Calculated properties

With r2SCAN meta-GGA, we obtain for Sr2Mn2As2O in Pccm a formation energy from the elements of -1.45 eV atom⁻¹.
With DFT (PBE), we obtain for layered double perovskite BaNdCo2O6 a formation energy from the elements of -1.90 eV atom⁻¹.
Calculations on Rb2MnCl2F4 in I4/mmm with r²SCAN+U yield a formation energy from the elements of -2.49 eV atom⁻¹.
Calculations on Rb5Sc3Mo2Se10 in C2/m with r²SCAN+rVV10 yield a formation energy from the elements of -1.45 eV atom⁻¹.
With DFT (PBE), we obtain for BeTiO3 in R-3c a formation energy from the elements of -2.77 eV atom⁻¹.
Calculations on KCaScF6 in Imma (non-spin-polarized) with r2SCAN meta-GGA yield a formation energy from the elements of -3.95 eV atom⁻¹.
Calculations on LuPaRh2 in P21/c with DFT (PBEsol) yield a formation energy from the elements of -0.82 eV atom⁻¹.
With r²SCAN+rVV10, we obtain for CsMnSe2 in I-4m2 a formation energy from the elements of -0.99 eV atom⁻¹.
With DFT (PBEsol), we obtain for LiMgF3 in Pnma a formation energy from the elements of -3.27 eV atom⁻¹.
Calculations on NdMnZnGe2 in I-4m2 with r2SCAN meta-GGA yield a formation energy from the elements of -0.56 eV atom⁻¹.
Calculations on BaCr3O6 in C2/m with r2SCAN meta-GGA yield a formation energy from the elements of -2.55 eV atom⁻¹.
Calculations on CuNi2O3 in C2/c with r²SCAN+U yield a formation energy from the elements of -1.06 eV atom⁻¹.
With r2SCAN meta-GGA, we obtain for MnH2 in P42/mnm a formation energy from the elements of 0.00 eV atom⁻¹.
Calculations on NaLiCO3 in P1 with r2SCAN meta-GGA yield a formation energy from the elements of -1.95 eV atom⁻¹.
With r2SCAN meta-GGA, we obtain for CsFe(CO3)2 in R-3c a formation energy from the elements of -1.65 eV atom⁻¹.
Calculations on FrCuF3 in C2/c with r2SCAN meta-GGA yield a formation energy from the elements of -2.31 eV atom⁻¹.
With DFT (PBE), we obtain for LiCeAlGe2 in P3m1 a formation energy from the elements of -0.45 eV atom⁻¹.
With r2SCAN meta-GGA, we obtain for TiRu2Zn in Fm-3m a formation energy from the elements of -0.38 eV atom⁻¹.
Calculations on TlCdClF2 in P4mm with rev-vdW-DF2 yield a formation energy from the elements of -1.78 eV atom⁻¹.
With vdW-DF-cx, we obtain for KCaBiI6 in P312 a formation energy from the elements of -1.06 eV atom⁻¹.
With r2SCAN meta-GGA, we obtain for Ta2BC in Pmmn a formation energy from the elements of -0.78 eV atom⁻¹.
Calculations on TaNi6Al in P63/mmc with r²SCAN+rVV10 yield a formation energy from the elements of -0.36 eV atom⁻¹.
Calculations on YFe2Br in P-3m1 with r²SCAN+rVV10 yield a formation energy from the elements of -0.66 eV atom⁻¹.
Calculations on K2B3H11 in Cm with DFT (PBE) yield a formation energy from the elements of -0.30 eV atom⁻¹.
With r²SCAN+rVV10, we obtain for LiTlMgTe2 in I-4m2 a formation energy from the elements of -0.84 eV atom⁻¹.
Calculations on CsSnCl3 in P213 with DFT (PBE) yield a formation energy from the elements of -1.48 eV atom⁻¹.
With r²SCAN+rVV10, we obtain for Cs3BiBr6 in Fm-3m a formation energy from the elements of -1.52 eV atom⁻¹.
With BEEF-vdW, we obtain for LiSc2Ge in Fm-3m a formation energy from the elements of -0.43 eV atom⁻¹.
With DFT (PBE), we obtain for Fe2CuGe2 in Pmma a formation energy from the elements of -0.10 eV atom⁻¹.
As measured, Fe2Al5 (Cmcm) has a formation enthalpy of -178 kJ/mol, or -0.263 eV/atom (298 K, reaction of elemental powders, possibly incomplete, DSC reaction synthesis). Calculations on Fe2Al5 in C2/m (no spin) with r2SCAN meta-GGA yield a formation energy from the elements of -0.15 eV atom⁻¹.
With r2SCAN meta-GGA, we obtain for MgAgAu in P3m1 a formation energy from the elements of -0.35 eV atom⁻¹.
Calculations on CrFeBe4 in F-43m with r2SCAN meta-GGA yield a formation energy from the elements of -0.13 eV atom⁻¹.